With r²SCAN + T-matrix and Boltzmann transport, we obtain for F on P's site in zinc-blende BP (F-43m) (neutral, F relaxed off the site, 1e20 defects/cm³) (remark: this method missed its lab check) a κ_lat at room temperature with the defects modeled as pure mass disorder of 408 W/(m K) and a κL (300 K, defect IFC perturbation only) of 132 W/(m K).

With HSE06 (partly with r²SCAN force constants) + T-matrix and Boltzmann transport, we obtain for interstitial nickel in diamond cubic elemental silicon (uncharged defects, concentration 1×10^20 cm^-3) (remark: the same calculation in r2SCAN missed its lab check; rough, as an atom is too loosely held to be harmonic) a LTC at room temperature with the defect modelled as massless and altering only the interatomic force constants of 126 W/(m K).